{"compound": "HfWTi2Si4", "space_group": "Pm, no. 6", "system": "+1% [010] uniaxial strain", "method": "GGA-PBEsol", "density of electronic states g(E) within roughly 0.2 eV on either side of the Fermi level [states/eV per atom]": 0.598, "strain energy E_s [meV atom⁻¹]": 0.750, "applied uniaxial stress (σ > 0 for tension) [GPa]": 1.493}
{"compound": "Se", "space_group": "P3_121, no. 152", "system": "+1.5% [0001] uniaxial strain", "method": "MACE-MPA-0+D3(BJ) (machine-learned potential)", "remark": "doubtful: it relaxed to a cell whose proportions differ from the given one's by over 8%", "strain energy E_s [meV atom⁻¹]": 0.596, "applied uniaxial stress (σ > 0 for tension) [GPa]": 0.446}
{"compound": "VMo3SeTe7", "system": "freestanding sheet", "method": "rev-vdW-DF2", "formation energy [eV atom⁻¹]": -0.20}
{"compound": "Zn3P2O8", "space_group": "C2/c, no. 15", "system": "+2.4% [010] uniaxial strain", "method": "GGA-PBE", "electron effective mass m* [mₑ]": 0.44}
{"compound": "LiCuTi4S8", "space_group": "F-43m, no. 216", "system": "-1% [111] uniaxial strain", "method": "PET-OMAD-S (machine-learned potential)", "strain energy E_s [meV atom⁻¹]": 0.489, "applied uniaxial stress (σ > 0 for tension) [GPa]": -0.872}
{"compound": "LaPt3B", "space_group": "P6/mmm", "system": "+0.8% biaxial strain in the (0001) plane", "method": "r²SCAN", "density of electronic states g(E) within roughly 0.2 eV on either side of the Fermi level [states/eV per atom]": 0.399, "strain energy E_s [meV atom⁻¹]": 2.276, "mean in-plane stress σ_∥ (positive = tensile) [GPa]": 2.620}
{"compound": "InGaSe2", "space_group": "P-6m2, no. 187", "method": "PBE+D3(BJ)", "elastic tensor component C33 [GPa]": 38.80, "elastic tensor component C44 [GPa]": 9.31, "Hill-averaged Poisson ratio": 0.259}
{"compound": "Ti4Mo2AlSn", "space_group": "R-3m, no. 166", "method": "r²SCAN", "remark": "doubtful: it includes the strain energy of another functional's geometry", "formation energy [eV atom⁻¹]": -0.33}
{"compound": "MnFe3B4", "space_group": "Pm, no. 6", "system": "(001) plane strained biaxially by -2%", "method": "GGA-PBEsol", "longest Fe–neighbour distance in the first coordination sphere [Å]": 2.157, "perpendicular strain ε_⊥ along the (001) normal [%]": 2.321}
{"compound": "V6As5P", "space_group": "P-62m, no. 189", "system": "external pressure of 6 GPa", "method": "GGA-PBEsol", "lattice parameter along the a axis [Å]": 5.436, "c lattice constant [Å]": 6.486, "density [g/cm3]": 7.114, "mean distance to the closest neighbouring atom [Å]": 2.398, "shortest V nearest-neighbour distance [Å]": 2.368, "longest V–neighbour distance in the first coordination sphere [Å]": 2.471}
{"compound": "HgBa2Ca2Cu3O8", "space_group": "P4/mmm, no. 123", "method": "r²SCAN", "remark": "doubtful", "density of electronic states g(E) within roughly 0.4 eV on either side of the Fermi level [states/eV per atom]": 0.145}
{"compound": "CdHg2S3", "space_group": "P3m1, no. 156", "method": "GGA-PBE", "density [g/cm3]": 6.317, "mean distance to the closest neighbouring atom [Å]": 2.586, "lattice parameter along the a axis [Å]": 4.230, "c lattice constant [Å]": 10.34, "average nearest-neighbor distance at the 4-coordinate S site [Å]": 2.589}